DFT results

PbSi4C5 in I-4, neutral vacant Si site, 30-atom supercell, referenced to the pure elements
functional: DFT (PBE)
remark: doubtful: it includes the strain energy of another functional's geometry
formation enthalpy: 7.5 eV